Q: What does r2SCAN meta-GGA give for WMo (P2$_1$/m)?
A: The interband ε2 (0.5 eV) is 21, the interband ε2 (0.75 eV) is 25, the interband ε2 (1 eV) is 21, the interband ε2 (1.25 eV) is 18, the interband ε2 (1.5 eV) is 20 and the interband ε2 (2 eV) is 29.

Q: What does r2SCAN meta-GGA give for Ti$_6$O (P$\bar{3}$1c)?
A: The interband ε2 (3 eV) is 17 and the interband ε2 (5 eV) is 6.3.

Task: estimate the r2SCAN meta-GGA result for LaCu$_4$Ga$_8$ (I4/mmm).
Answer: interband ε2 (3 eV) 16 and interband ε2 (5 eV) 7.9

Task: estimate the r2SCAN meta-GGA result for MgZrPd6 (P4/mmm).
Answer: interband ε2 (3 eV) 14 and interband ε2 (5 eV) 7.4

Q: What does r2SCAN meta-GGA give for LaAgAs$_2$ (Fmm2)?
A: The interband ε2 (0.5 eV) is 3.2, the interband ε2 (0.75 eV) is 6.8, the interband ε2 (1 eV) is 11, the interband ε2 (1.25 eV) is 10, the interband ε2 (1.5 eV) is 9.2 and the interband ε2 (2 eV) is 12.

Q: What does r2SCAN meta-GGA give for LaMg4Ir (Pmma)?
A: The interband ε2 (0.5 eV) is 76, the interband ε2 (0.75 eV) is 53, the interband ε2 (1 eV) is 38, the interband ε2 (1.25 eV) is 31, the interband ε2 (1.5 eV) is 22 and the interband ε2 (2 eV) is 13.

Q: What does r2SCAN meta-GGA give for Pd$_6$Zn (R$\bar{3}$m)?
A: The interband ε2 (3 eV) is 10 and the interband ε2 (5 eV) is 5.2.

Q: What does r2SCAN meta-GGA give for Hf4TaN4 (I4/m)?
A: The interband ε2 (0.5 eV) is 35, the interband ε2 (0.75 eV) is 41, the interband ε2 (1 eV) is 44, the interband ε2 (1.25 eV) is 41, the interband ε2 (1.5 eV) is 29 and the interband ε2 (2 eV) is 21.